{"formula": "HF(aq) + Zn(OH)(OGa(OH)2(H2O))(H2O)2(aq) → GaF(OH)2(H2O)(aq) + Zn(OH)2(H2O)2(aq)", "case": "undissociated solutes at 1 mol L⁻¹ in pure water, no explicit solvent molecules", "xc": "ωB97M-V/C-PCM//B3LYP-D4", "remark": "checked against only a few measurements", "reaction free energy at 25 °C [kJ/mol]": 46.2}
{"formula": "indium gallium zinc oxide (InGaZnO4)", "sg": "P2/m", "case": "Li_Zn, cation-ordered structure, lowest-energy configuration for each charge state", "xc": "HSE06", "remark": "not checked against measurements", "relaxation volume in charge state 0 [Å3]": -0.4}
{"formula": "single Mn atom on freestanding pristine monolayer GaS", "xc": "RPBE on r2SCAN+rVV10 geometries", "remark": "the same calculation in r2SCAN+rVV10 missed its lab check", "−ΔE_ads at the most stable site, relative to the free atom [eV]": 1.05, "energy at the penetration transition state, referenced to the free atom [eV]": 0.52}
{"formula": "rutile-structured TiO2 with 2 aluminum substituted for titanium and 1 missing oxygen atom per 16 formula units", "case": "lowest-energy arrangement considered, -2% biaxial epitaxial strain, (101) film, SG P1, axes as in ideal rutile", "xc": "r2SCAN+rVV10", "remark": "not checked against measurements; the rutile cell can't hold a distortion that may lower it; for one orientation of the dopants; the cell is polar, so this may be a frozen ferroelectric's response; undoped rutile TiO2 comes out much too soft; includes local shifts around the defects", "polarization estimated from nominal ionic charges [μC/cm²]": 7.5}
{"formula": "β-gallium sesquioxide", "sg": "C2/m", "case": "V_Ga-H_i associate, charge -1, spin 1/2, on the Ga site with 4 O at a mean 1.84 Å, about Cs symmetry, nucleus: Ga with 6 O at 1.92 to 2.09 Å, 1.98 Å from the atom with the most spin, mean of 2 alike", "xc": "HSE06", "remark": "the isotropic part lacks core polarization", "isotropic hf interaction constant a of ⁶⁹Ga [MHz]": -85.1, "dipolar hyperfine coupling T(⁶⁹Ga) (A∥ = A_iso + 2T) [MHz]": -0.70}
{"formula": "gas-phase dissociative ionization e⁻ + TiF4(NMe3) → TiF3(NMe3)⁺ + F + 2 e⁻", "xc": "r2SCAN-D4//ωB97X-D3(BJ)", "remark": "not checked against measurements", "thermochemical threshold at 0 K [eV]": 12.07}
{"formula": "Cu (111), bare", "case": "reaction Hf(NEtMe)4 → Hf(NEtMe)3* + NEtMe* (Hf(NEtMe)4 = tetrakis(ethylmethylamido)hafnium) at a full inhibitor layer of ethanol (bound by EtOH → C2H5O* + ½ H2; 4.7 per nm²), less one molecule per cell,, supercell area of 1.48 nm²", "xc": "rev-vdW-DF2//r2SCAN+rVV10", "remark": "not checked against measurements; a product has no bond to the surface, and might desorb; includes a rearrangement of the surface; the inhibitors move aside, over an unknown barrier", "ΔE, separated reactants → adsorbed products [eV]": -1.07}
{"formula": "rhenium (Re)", "sg": "P63/mmc", "case": "Pd solute atom at an Re lattice site near the I2 SF on (0001)", "xc": "r2SCAN", "remark": "not checked against measurements", "ΔE_seg (site adjacent to the fault plane, nearest position, negative = segregation favored) [eV]": 0.197, "E_seg at the most stable site near the fault, negative for binding [eV]": 0.002}
{"formula": "Ir-substituting Cl at the [001] symmetric tilt Σ5 (310) grain boundary in CsCl-type IrAl", "case": "solute at its minimum-energy site, area per solute 0.85 nm²", "xc": "r2SCAN", "closest Cl-Ir separation at the solute atom [Å]": 2.32, "closest Cl-Al separation at the solute atom [Å]": 2.34, "Cl solute charge from Bader analysis [e]": -0.82, "atomic volume of the Cl solute (Voronoi) [Å3]": 16.3}
{"formula": "two-atom system of uncharged Cr and Hf in free space", "case": "lowest potential curve found, separated-atom asymptote set to zero", "xc": "scalar-relativistic ωB97M-V", "remark": "not checked against measurements", "interaction energy at a separation of 0.3 Å [eV]": 9575.7, "interaction energy at a separation of 0.35 Å [eV]": 6365.8, "interaction energy at a separation of 0.4 Å [eV]": 4317.6, "interaction energy at a separation of 0.45 Å [eV]": 2993.5, "interaction energy at a separation of 0.5 Å [eV]": 2130.5, "interaction energy at a separation of 0.6 Å [eV]": 1148.0}
{"formula": "vacant O site near the interface of orthorhombic-phase Hf0.5Zr0.5O2(100) on amorphous SiO2", "case": "d = 0.7 Å from interface 1 into the orthorhombic Hf0.5Zr0.5O2 layer, nearest neighbours 1 Hf, 1 Zr", "xc": "HSE06", "remark": "one site in one model", "net spin polarization N↑ − N↓ in charge state 0 [μ_B]": 0.00, "d_min(Zr-Hf) across the vacancy, q = 0 [Å]": 3.31}
{"formula": "a-Ga-Zn-O (cation ratio Ga:Zn = 1:5)", "case": "Zn atom (bonded to 4 O; 3.64 Å from the defect) at an O vacancy (charge 0; the missing O was bonded to 2 Ga and 1 Zn; nearest metals Ga at 1.4 Å, Ga at 1.6 Å, Zn at 1.7 Å, Zn at 3.3 Å and Zn at 3.4 Å)", "xc": "r2SCAN", "remark": "not checked against measurements; a learned potential made the glass; with the core hole its sign may differ", "initial-state Zn 1s core-level shift (CLS) from the mean Zn binding energy in the defect-free film [eV]": -0.04, "initial-state contribution to the Zn 1s binding energy shift, referenced to the same atom with no defect present [eV]": -0.09}
{"formula": "aqueous [MnF(H2O)5]²⁺", "case": "octahedral, quintet", "xc": "B3LYP-D4/C-PCM with no outer waters", "largest harmonic wavenumber [1/cm]": 3807}
{"formula": "α-cristobalite SiO2(101) with 4.9 single silanols per nm²", "case": "etch step (*O)3Si(NH2) + HF(g) → (*O)2SiF(NH2) + *OH (HF breaking the Si-O back bond), 1.63 nm² cell", "xc": "HSE06-D3(BJ)//r2SCAN+rVV10 with a CCSD(T) cluster correction", "remark": "r2SCAN+rVV10 missed its lab check on barriers; a higher saddle may lie on the way", "energy barrier from the adsorbed reactants to the transition state [eV]": 1.54, "ΔETS vs. isolated reactants [eV]": 0.86, "reverse activation barrier [eV]": 0.53}
{"formula": "alpha-Al2O3", "sg": "R-3c", "case": "C on Al's site next to a vacancy of Al, charge +1, spin 3/2, about C1 symmetry, nucleus: O with 4 Al at 1.85 to 2.07 Å, 2.44 Å from the atom with the most spin", "xc": "r2SCAN on HSE06 geometries", "remark": "a state with opposed spins is lower; the ground state is unsure", "atomic spin population (Voronoi partitioning) [electrons]": 0.157}
{"formula": "bare GaAs(110)", "case": "band of the Ga-Cl stretch of Cl bonded to Ga (one mode per cell) at the reacting site after the step HfCl4 → HfCl3* + Cl*, simulation cell of 1.4 nm²", "xc": "PBEsol", "remark": "not checked against measurements; the product may have lower forms; rough, from few k-points", "IR intensity per cell summed over both in-plane directions [km/mol]": 76}